Simulation summary

| Compound | Method | Remark | Work of separation [J/m²] | Work of adhesion (at most twice the metal's surface energy) [J/m²] | Contact angle [degrees] |
|---|---|---|---|---|---|
| Sr-terminated orthorhombic perovskite-type SrZrO₃(010) with a Ta(110) overlayer | r2SCAN+rVV10 | this method failed a lab check: a work of adhesion's change between two substrates | 1.41 | 1.41 | 120 |